| crystal | symmetry | system | functional | remark | result |
|---|---|---|---|---|---|
| rhombohedral HfSnO₃ | #160 | -4.5% biaxial strain in the (0001) plane, other dimensions held | r²SCAN | without LO-TO splitting | highest-frequency Γ mode without LO–TO splitting 723 cm-1 |
| Hg4ZnSe5 | R3m | - | PBEsol+U | - | computed band gap 0.00 eV |